Calculated properties

When the rhombohedral Ca2CdBr6(0001) surface [R-3] (against: CdTe) is calculated with band alignment (HSE06, as a correction to r²SCAN+rVV10), the HSE06 conduction band offset relative to CdTe for the most stable surface is 0.70 eV, the hole barrier height Φ_h from CdTe (HSE06, most stable facet) is 2.33 eV and the lowest carrier injection barrier from CdTe calculated with the HSE06 hybrid functional is 0.70 eV.

When the ferroelastic Pb3(PO4)2(1 0 0) surface (against: CdTe) is calculated with band alignment (HSE06, as a correction to r²SCAN+rVV10), the HSE06 conduction band offset relative to CdTe for the most stable surface is 2.83 eV, the hole barrier height Φ_h from CdTe (HSE06, most stable facet) is 0.38 eV and the lowest carrier injection barrier from CdTe calculated with the HSE06 hybrid functional is 0.38 eV.